First-principles data

With PBEsol, we obtain for CoMn (No. 123) a ΔEf of 0.0 eV atom⁻¹.